r²SCAN+rVV10 gives the reaction [CH3O3S]* + HfCp(NMe2)3 → NMe2* + [CH3O3S]Hf(C5H5)(NMe2)2* (HfCp(NMe2)3 = (cyclopentadienyl)tris(dimethylamido)hafnium) at a full inhibitor layer of methanesulfonic acid (bound by MeSO3H → CH3SO3* + ½ H2; 6.1 per nm²) on clean W(110) (supercell area of 1.48 nm²) (remark: not checked against measurements; from a constrained structure, not a true saddle) a TS energy relative to separated reactants of 8.65 eV and an activation energy from the adsorbed state of 9.49 eV.
HSE06-D3(BJ)//r²SCAN+rVV10 predicts that the reaction [C6H4S]H* + RuO4 → [C6H4S]ORuO2(OH)* at a full inhibitor layer of benzenethiol (bound by PhSH + NH2* → C6H5S* + NH3; 3.4 per nm²), less one molecule per cell, on a-Si₃N₄ slab terminated by NH₂ (4.3 nm⁻²) and NH (4.3 nm⁻²) (supercell area of 1.16 nm²) (remark: not checked against measurements; from a constrained structure, not a true saddle; its edge-sharing tetrahedra may be unusually reactive; one patch of a glass that a learned potential made; the slab has a lower form; the true top may be higher) has a TS energy relative to separated reactants of 0.32 eV and an activation energy from the adsorbed state of 0.87 eV.
r²SCAN+rVV10 predicts that the reaction [C5H7O2]* + MoO2Br2 → Br* + [C5H7O2]MoO2Br* at a full inhibitor layer of acetylacetone (enol) (bound by Hacac → C5H7O2* + ½ H2; 3.3 per nm²) on bare Mo(110) (1.54 nm² cell) (remark: not checked against measurements; from a constrained structure, not a true saddle; the true top may be higher) has a TS energy relative to separated reactants of 0.45 eV.
optB88-vdW//r²SCAN+rVV10 predicts that the reaction Ru(tmm)(CO)3 → Ru(tmm)(CO)2* + CO (Ru(tmm)(CO)3 = tricarbonyl(trimethylenemethane)ruthenium) at a full inhibitor layer of bis(dimethylamino)dimethylsilane (bound by SiMe2(NMe2)2 + H* → SiC4H12N* + C2H7N; 3.1 per nm²) on amorphous Ta₂O₅ with 4.7×10¹⁴ OH/cm² (supercell area of 1.27 nm²) (remark: not checked against measurements; from a constrained structure, not a true saddle; one patch of a glass that a learned potential made; the slab has a lower form) has a TS energy relative to separated reactants of 3.80 eV, an activation energy from the adsorbed state of 4.38 eV and an increase in TS energy caused by the inhibitor, relative to the uninhibited surface, each at its best site of 3.26 eV.